Computed values

Formula, Theory, Remark, Conduction band discontinuity ΔEc (positive if higher in the film) [eV]
"cubic GaAs(100)/cubic GaP(100) interface, lattice match 2", r2SCAN+rVV10 with HSE06 band edges, this method missed its lab check, -0.38
cubic CdSe(110)/cubic InP(110) interface, HSE06 hybrid DFT, this method missed its lab check, -0.48